Computed values

LaCo2BC (I4mm) by HSE12 -> computed band gap 0.00 eV
NbMnNi2 (I4/mmm, No. 139) by r²SCAN -> computed band gap 0.00 eV
Sr2Y2CuAgSeSTe4 (Cm, No. 8), periodic 2/2 multilayer by HSE -> computed band gap 1.50 eV
CuIrAl4 (Pmmn), 2 + 2 superlattice by HSE -> computed band gap 0.00 eV
AlVO4 (Fd-3m) by LDA -> computed band gap 2.92 eV
PbSnSe2, two-dimensional crystal, 2L, parallel, top-layer Pb over bottom-layer Sn by HSE -> computed band gap 0.00 eV
Fe2Co4ZnSi (P4/mmm), 1 + 1 superlattice by r2SCAN-L -> computed band gap 0.00 eV
Ni4AlGaSi2Ge4 (P1), 2 + 2 superlattice by HSE -> computed band gap 0.00 eV
MoIrCo2 (Ama2, No. 40) by BEEF-vdW -> computed band gap 0.00 eV
CaMgPN3 (Cm), 2 + 2 superlattice by HSE -> computed band gap 4.12 eV
PrFeGe3 (I4mm) by PBEsol+DMFT (remark: 4f levels left out) -> computed band gap 0.00 eV
TaVPd (P4mm), 1 + 1 superlattice by GGA-PBEsol -> computed band gap 0.00 eV